DFT results

When Ag3In2 (space group Fddd) is calculated with DFT-PBEsol, the volume per atom is 19.4 Å³ per atom.